First-principles data

Task: estimate the PBE0-D3(BJ)//ωB97X-D3(BJ) result for the gas-phase dissociative ionization e⁻ + BCl2(OSiMe3) → BCl(OSiMe3)⁺ + Cl + 2 e⁻ (remark: not checked against measurements).
Answer: thermochemical reaction threshold ΔE(0 K) 11.05 eV

Task: estimate the RPBE//rev-vdW-DF2 result for chd adsorbed on Ru(0001) precovered with 9.8 O per nm² (1.02 nm² cell, chd: 1,3-cyclohexadiene) (remark: the same calculation in rev-vdW-DF2 missed its lab check on clean surfaces; the layer rearranges into a higher form than its reference, and a lower one may exist).
Answer: energy of adsorption (negative = exothermic) 0.57 eV and ΔΔE_ads vs. clean surface (positive = weaker binding) 1.29 eV

Task: estimate the LAK on r2SCAN geometries result for an O atom (of a hydroxyl; neighbours In at 2.11 Å (which has 5 O), Zn at 2.12 Å (4 O), Zn at 2.42 Å (5 O); H at 0.985 Å; 0.99 Å from the defect) at interstitial H (charge -1; as a hydroxyl; nearest metals Zn at 2.3 Å, Ga at 2.5 Å, In at 2.5 Å, Zn at 2.7 Å and Ga at 2.8 Å) in non-crystalline In–Ga–Zn oxide with [In]:[Ga]:[Zn] = 4:1:1 (remark: such values missed their lab check; a learned potential made the glass; it may ionize in a larger cell; metals trap two of the electrons, and in HSE06 such forms are almost never as stable as charge +1).
Answer: oxygen-17 quadrupolar coupling C_Q -5.46 MHz and EFG tensor asymmetry 0.70

Task: estimate the r2SCAN+rVV10 result for the reaction Si-H* + Hf(MeCp)2Me(OMe) → Si-OMe* + HfH(MeCp)2Me (Hf(MeCp)2Me(OMe) = methoxo(methyl)bis(methylcyclopentadienyl)hafnium) on Si(100) (2×1) reconstructed surface with every dimer atom capped by one H (supercell area of 1.18 nm²) (remark: not checked against measurements).
Answer: net reaction energy with reactants and products at infinite separation 0.68 eV

Task: estimate the HSE06 hybrid DFT result for the Si_Al–V_Al complex in alpha-Al₂O₃ (charge 0, spin 1, about C1 symmetry, nucleus: Al with 6 O at 1.80 to 2.07 Å, 1.94 Å from the atom with the most spin, mean of 2 alike) (remark: the isotropic part lacks core polarization).
Answer: smallest-magnitude principal component of A(²⁷Al) -6.58 MHz, aluminum-27 A-tensor principal value ranked second by magnitude -8.50 MHz and largest-magnitude principal value of the ²⁷Al hyperfine tensor -8.72 MHz

Task: estimate the r2SCAN meta-GGA result for an In atom (bonded to 5 O; 3.73 Å from the defect) at interstitial H (charge -1; as H on metal; nearest metals In at 1.8 Å, Zn at 2.0 Å, In at 2.2 Å, In at 2.7 Å and Zn at 2.8 Å) in amorphous InGaZnO₄ (remark: not checked against measurements; a learned potential made the glass; usually not the lowest form at this charge; without the cell's charged background, about 0.2 eV higher per unit of positive charge; with the core hole its sign may differ).
Answer: initial-state contribution to the In 1s binding energy shift from the average over In atoms in the defect-free film -0.27 eV and ΔEB(In 1s, initial state) with respect to the same site in the defect-free cell -0.04 eV

Q: What does r2SCAN ΔSCF give for Sn_Al in w-AlN (charge -1, atom: N with 3 Al at 1.84 to 1.87 Å and 1 Sn at 2.16 Å, 2.2 Å from the defect) (remark: such values missed their lab check)?
A: The change in nitrogen 1s binding energy from its perfect-crystal value is -0.98 eV, the initial-state N 1s binding-energy shift with respect to the pristine crystal is -0.52 eV and the final-state relaxation contribution to the N 1s BE shift from the perfect-lattice value is -0.46 eV.

Task: estimate the r2SCAN+rVV10//rev-vdW-DF2 result for the reaction CH2OH* → HCHO* + H* on Ni(111) (remark: not checked against measurements).
Answer: reaction energy with each species adsorbed separately -0.45 eV

Q: What does a collision-limit estimate on r2SCAN-D4//PBE0-D3(BJ) give for the gas-phase reaction InH3(C2H4) → InH3 + C2H4 (remark: not checked against measurements)?
A: The log10(k∞,max/s⁻¹) at 200 °C is 11.6, the log10(k∞,max/s⁻¹) at 300 °C is 12.2 and the log10(k∞,max/s⁻¹) at 400 °C is 12.7.

Q: What does r2SCAN with half a core hole give for an O atom (neighbours Ga at 1.88 Å (which has 4 O), Zn at 2.04 Å (3 O), In at 2.12 Å (5 O), Zn at 2.15 Å (5 O); 2.56 Å from the defect) at an O vacancy (charge 0; the missing O was bonded to 2 In and 2 Zn; nearest metals In at 1.8 Å, Zn at 2.0 Å, Zn at 2.1 Å, In at 2.4 Å and Zn at 3.2 Å) in amorphous In-Ga-Zn oxide (In:Ga:Zn = 3:1:1) (1 eV broadening, energy scale calibrated to ZnO's measured peak) (remark: such values missed their lab check; a learned potential made the glass)?
A: The oxygen K-edge XAS onset (0.25 Mb cross-section threshold) is 531.80 eV, the normalized first moment of the O K-edge XAS spectrum over 528–548 eV is 538.65 eV, the X-ray absorption peak energy Ep (O K edge, 1st of 2 peaks) is 534.8 eV and the photon energy of O K-edge absorption peak 2 of 2 is 537.9 eV.

Task: estimate the LDA + Landauer transport result for Co_Si substitution at the Σ11 (113)[11̄0] STGB in CaF2-type CoSi₂ (solute coverage of 2.13 nm⁻²) (remark: the same calculation in r2SCAN missed its lab check on pure metals' clean boundaries; what a magnetic solute adds depends strongly on the functional; the functionals differ on the solute's moment; may not be converged; its magnetic state is unsure).
Answer: RA_↑ 2.97 fΩ m² and spin-down resistance-area product 2.97 fΩ m²

Task: estimate the ωB97M(2)//PBE0-D3(BJ) result for the gas-phase reaction Ti(iBu)Cl3 → TiHCl3 + Me2C=CH2 (remark: not checked against measurements; the saddle lies below the separated products).
Answer: HTS − H_reactants at 298 K, single step 112.5 kJ/mol

Task: estimate the PBE0-D3(BJ) result for the gas-phase reaction TeH(tBu) → TeH + tBu (remark: spin-orbit coupling is treated only roughly).
Answer: enthalpy of bond dissociation at 298 K 187.6 kJ/mol and reaction entropy at 298 K and 1 bar 165 J/(mol K)

Task: estimate the r2SCAN+rVV10 result for a surface Mo atom (bonded to 10 Mo, and to Cl of the adsorbate; level with the adsorbate-free surface's top heavy atom; one of 2 alike) beside intact adsorbed AlCl3 on bare (110)-oriented molybdenum surface (surface coverage 0.89 nm⁻²) (remark: at best metastable, as a reacted form is lower).
Answer: Mo-Mo bond length (min) 2.67 Å, max. Mo-Mo bond distance 3.21 Å and Mo(surface)-Cl(adsorbate) bond distance 2.58 Å

Task: estimate the optB88-vdW//rev-vdW-DF2 result for CH₃ adsorbate on RuAl(100), Al-terminated (remark: the same calculation in rev-vdW-DF2 missed its lab check on binding energies).
Answer: ΔG of adsorption at 200 °C and a pressure of 10 Pa, harmonic adsorbate model -1.22 eV, ΔG of adsorption at 300 °C and a pressure of 10 Pa, harmonic adsorbate model -1.00 eV and ΔG of adsorption at 400 °C and a pressure of 10 Pa, harmonic adsorbate model -0.78 eV

Task: estimate the PBEsol ΔSCF on r2SCAN+rVV10 geometries result for a C atom (bonded to 3 H and C) of intact adsorbed EtSH on amorphous HfO₂ surface with OH at an areal density of 6.7 nm⁻² (surface coverage 0.84 nm⁻²) (remark: not checked against measurements; one small patch, and a learned potential made the glass).
Answer: C 1s binding energy shift relative to C bonded to 3 H and C in gas-phase ethanethiol -1.26 eV